According to r2SCAN+rVV10, the reaction AlCl3 → AlCl2* + Cl* at a full inhibitor layer of (dimethylamino)trimethylsilane (bound by SiMe3(NMe2) → SiC5H14N* + ½ H2; 2.0 per nm²) on bare Mo(110) (1.54 nm² cell) (remark: the inhibitors move aside, over an unknown barrier) has a reacting Al···Cl separation at the transition state of 2.48 Å, a reacting Al···Mo separation at the transition state of 2.82 Å and a reacting Cl···Mo separation at the transition state of 2.59 Å.